HISS predicts that model 2 of the a-SiO2/a-InGaZnO4 interface with a nearby O vacancy and added Cl (1.2 Å into the a-InGaZnO4 from interface 1) (remark: one site in one model; shallow levels aren't counted) has a Fermi-level-independent charge state in the band gap of amorphous InGaZnO4 of 1 e.
HSE06 predicts that defect complex of an oxygen vacancy and an added hydrogen atom near the a-Al2O3/a-InGaZnO4 heterointerface (2.4 Å into the a-InGaZnO4 from interface 1) (remark: one site in one model; shallow levels aren't counted; the passivant doesn't stay bonded at the defect; a nearby site is lower; a lower state of another sort isn't counted; includes a wider rearrangement of the stack) has a Fermi-level-independent charge state in the band gap of amorphous InGaZnO4 of 3 e.